Computed values

Within PBEsol, the (11-20) CdHgS2 surface in P3m1 (6.2-Å-thick slab) is found to have an ionization potential (IP) of 5.9 eV.
the (11-20) HgZnS2 surface in P3m1 (5.9-Å-thick slab) was studied in PBE, where its computed Eg (direct) equals 1.871 eV.
Ru(Al) (site 4 of 4) in Al7InP6As2 in C2 (substitution level 1/14) was studied in LDA (remark: doubtful: the moment doesn't fit the electron count, so bands are partly filled on this k-mesh), where its computed HOMO-LUMO gap equals 0.000 eV.
Within PBE, Se(P) (next to 4 In) in In3Al3P2Sb4 in P3m1 (substitution level 1/6) is found to have a unit-cell parameter a of 4.411 Å, a unit-cell edge length c of 21.59 Å, a doped-site bond distance d_avg, averaged over the 4 nearest neighbours of 2.810 Å and an atomic volume change ΔΩ/Ω0 of 1.539 %.
Zr2NbMoC4 in C2/m was studied in PBE, where its E_f equals -0.6 eV per atom.
Within LDA, the (11-20) CuPt-ordered InGaAs2 surface (6.3-Å-thick slab) (remark: doubtful: it includes the strain energy of another functional's geometry) is found to have a surface formation energy of 0.7 J m-2.
Within PBEsol, the (101) surface of gamma-TiCu in P4/nmm (8.3 Å film) is found to have a work function φ of 4.3 eV.
Pb(In) (site 6 of 6) in In6P5Sb in Pm (substitution level 1/12) was studied in PET-MAD-S 1.6 (machine-learned potential), where its substitution energy E_sub equals 1.4 eV.
molybdenum antimonide (Mo3Sb7) in Im-3m was studied in PBE (remark: doubtful), where its D(E) averaged from about 0.4 eV below to about 0.4 eV above EF equals 0.719 states/eV per atom.
Within RPBE, neutral V(O) (site 1 of 3) in Ru4Pb4O13 in I-4m2 (42-atom host supercell, chemical potentials taken from the elemental phases) (remark: doubtful: it includes the strain energy of another functional's geometry) is found to have a formation energy E_f of 3.1 eV.
Within PBE, a sheet of WMo3S8 in Cm (1 monolayer) is found to have a mh* (harmonic average over directions) of 2.633 m_0.
Within PBE+D3(BJ), La8O4SeS7 in P1 (remark: doubtful: it includes the strain energy of another functional's geometry) is found to have an E_f of -2.8 eV per atom.
N substituting for O in NaReO4 in I41/a (12.5% N) was studied in SCAN, where its total magnetic moment per cell equals 1 Bohr magnetons and its maximum site-projected spin moment equals 0.534 Bohr magnetons.
Within PET-OMat-S (machine-learned potential), the (0001) SnGe surface in R-3m (7.2 Å thick hydrogen-passivated film) is found to have a surface formation energy with respect to the bulk and H2 molecules of 0.351 J m-2.
Within PBEsol, the (11-20) KMgAs surface in P63mc (4.5-Å-thick slab) is found to have an E_vac − E_CBM of 2.0 eV.
Within r2SCAN, Pb(Sn) in Si2GeSn in P-6m2 (substitution level 1/8) is found to have a D(E) averaged from about 0.4 eV below to about 0.4 eV above EF of 0.102 states/eV per atom.